Computed values

When BaPbP2Se6 (space group Pc) is calculated with HSE06, the calculated band gap is 2.6 eV.